First-principles data

tetragonal GaCr4 (#87), vanadium incorporated on the Cr sublattice, doped with 5% vanadium by r²SCAN -> length of lattice vector a 6.403 angstrom, unit-cell parameter c 2.896 angstrom, average distance from the dopant site to its 14 nearest neighbors 2.665 angstrom, change in cell volume per atom 0.676 %